compound; space group; system; method; E(ε) − E(0) [meV atom⁻¹]; mean in-plane stress (negative in compression) [GPa]
Ta2NiS5; Cmcm, #63; +0.5% (010) biaxial strain; PET-OMAD-S+D3(BJ) (machine-learned potential); 0.455; 0.799
WMo2N3; P-3m1, #164; +1.6% (0001) biaxial strain; PET-MAD-S 1.6 (machine-learned potential); 7.947; 7.798